We ran HISS on (N2)_i in a-InGaO (In:Ga = 1:5) (remark: a learned potential made the glass; not checked against measurements; a lower hop is often missed; one hop doesn't show how mobile it is) and found that its standard deviation over sites beside voids of the lowest single-hop barrier (charge 0, N2 moves to another place) is 0.78 eV.